DFT results

1. amorphous indium gallium oxide with an atomic In:Ga ratio of 1:2, In atom (bonded to 7 O; 3.41 Å from the defect) at an O vacancy holding one H (charge +1; as H on metal; the missing O was bonded to 2 Ga; nearest metals Ga at 1.8 Å, Ga at 2.0 Å, Ga at 2.7 Å, In at 3.3 Å and In at 3.6 Å): HSE06 on r²SCAN geometries (remark: such values missed their lab check, which had only other elements; a learned potential made the glass) quadrupole coupling C_Q of ¹¹⁵In -69 MHz
2. amorphous indium gallium oxide with an atomic In:Ga ratio of 2:1, In atom (bonded to 4 O and 1 H; to 5 O without the defect; 1.95 Å from the defect) at an O vacancy holding two H (charge 0; as two H on metals; the missing O was bonded to 2 In and 2 Ga; nearest metals Ga at 2.0 Å, Ga at 2.0 Å, In at 2.6 Å, In at 2.6 Å and Ga at 3.5 Å): LAK on r²SCAN geometries (remark: such values missed their lab check, which had only other elements; a learned potential made the glass) quadrupole coupling C_Q of ¹¹⁵In -266 MHz